Relaxed structures from a DFT study of a neutral Y atom on Ga's site in clean GaN(000-1)-2×2 with Ga adatoms

They can include metastable forms and reference structures, such as a clean host or a free molecule. Learned potentials proposed many of the starting structures, and made any amorphous part.

A slab (Ga62H18N63Y), relaxed in r2SCAN+rVV10 with the first 45 atoms held:
144
Lattice="11.0051 0 0 -5.5026 9.5307 0 0 0 27.5" pbc="T T F"
H 3.243 0.852 6
H 8.646 2.382 6
H -0.883 3.12 6
H -2.26 4.028 6
H 3.143 5.559 6
H 4.619 6.297 6
H 3.243 7.205 6
H -2.359 8.736 6
H -0.883 9.474 6
N 3.668 0 6.337
N -1.834 3.177 6.337
N 3.668 6.354 6.337
H 9.171 0 6.707
H 0.917 1.588 6.707
H 6.42 1.588 6.707
H 3.668 3.177 6.707
H 0.917 4.765 6.707
H 6.42 4.765 6.707
H -1.834 6.354 6.707
H -4.585 7.942 6.707
H 0.917 7.942 6.707
Ga 3.668 0 8.277
Ga 9.171 0 8.277
Ga 0.917 1.588 8.277
Ga 6.42 1.588 8.277
Ga -1.834 3.177 8.277
Ga 3.668 3.177 8.277
Ga 0.917 4.765 8.277
Ga 6.42 4.765 8.277
Ga -1.834 6.354 8.277
Ga 3.668 6.354 8.277
Ga -4.585 7.942 8.277
Ga 0.917 7.942 8.277
N 1.834 0 8.915
N 7.337 0 8.915
N -0.917 1.588 8.915
N 4.586 1.588 8.915
N 1.834 3.177 8.915
N 7.337 3.177 8.915
N -0.917 4.765 8.915
N 4.585 4.765 8.915
N -3.668 6.354 8.915
N 1.834 6.354 8.915
N -0.917 7.942 8.915
N 4.585 7.942 8.915
Ga 1.824 3.177 10.836
Ga 4.591 4.777 10.847
Ga 1.838 0.001 10.869
Ga 4.592 1.575 10.855
Ga 10.08 1.592 10.863
Ga 7.339 3.176 10.869
Ga -0.921 4.762 10.871
Ga -3.666 6.36 10.851
Ga 1.839 6.35 10.87
Ga -0.916 7.942 10.862
Ga 4.587 7.943 10.871
Ga 1.836 9.528 10.851
N 3.671 3.177 11.382
N 9.17 0.003 11.511
N 0.91 1.586 11.514
N 6.429 1.585 11.523
N 9.168 3.175 11.527
N 0.916 4.767 11.527
N 6.425 4.77 11.514
N -1.833 6.358 11.511
N 3.669 6.355 11.532
N -4.582 7.945 11.521
N 0.918 7.939 11.511
N -1.835 9.522 11.529
Ga 9.161 0.008 13.458
Ga 6.472 1.545 13.475
Ga 0.844 1.57 13.459
Ga 9.153 3.174 13.478
Ga 0.852 4.784 13.48
Ga 6.472 4.82 13.459
Ga -1.836 6.367 13.458
Ga 3.685 6.419 13.485
Ga 0.923 7.933 13.455
Ga -4.574 7.957 13.473
Ga -1.823 9.464 13.481
Y 3.652 3.205 13.579
N 1.833 0.028 14.13
N 10.043 1.578 14.134
N 7.312 3.192 14.13
N -0.971 4.78 14.09
N -3.637 6.389 14.133
N 1.836 6.351 14.133
N -0.887 7.9 14.137
N 4.601 7.996 14.09
N 1.856 9.485 14.135
N 4.7 1.392 14.153
N 1.563 3.163 14.219
N 4.733 4.992 14.22
Ga 4.619 1.532 16.049
Ga -0.931 4.776 16.014
Ga 4.584 7.96 16.014
Ga 1.816 0.028 16.09
Ga -0.907 1.59 16.088
Ga 1.741 3.159 16.13
Ga 7.322 3.207 16.09
Ga 4.647 4.836 16.131
Ga 7.33 6.346 16.087
Ga 1.816 6.384 16.095
Ga -0.89 7.935 16.091
Ga 1.827 9.504 16.09
N 3.664 3.185 16.549
N 9.169 0.004 16.669
N 6.443 1.59 16.673
N -1.835 3.186 16.658
N 0.893 4.796 16.682
N -1.837 6.358 16.669
N 3.654 6.39 16.681
N 6.413 7.947 16.658
N -1.847 9.512 16.673
N 0.896 1.574 16.913
N 6.443 4.776 16.913
N 0.913 7.95 16.897
Ga 3.718 3.09 18.503
Ga 3.718 0.103 18.589
Ga 6.306 1.597 18.589
Ga -1.778 3.289 18.581
Ga 0.777 4.789 18.597
Ga -1.782 6.257 18.587
Ga 3.718 6.487 18.596
Ga 6.295 7.95 18.581
Ga 3.726 9.437 18.587
Ga 0.909 1.587 18.986
Ga 6.425 4.771 18.986
Ga 0.912 7.951 18.993
N 4.57 1.615 19.217
N 1.893 3.285 19.307
N -0.933 4.773 19.289
N 4.462 4.769 19.306
N 4.587 7.96 19.289
N 7.392 0.111 19.361
N 9.964 1.599 19.355
N 7.395 3.079 19.359
N 1.89 6.257 19.368
N -3.616 6.466 19.355
N -1.041 7.95 19.361
N -3.613 9.431 19.359
Ga 8.256 1.597 20.3
Ga 2.761 4.748 20.265
Ga -2.76 7.944 20.301
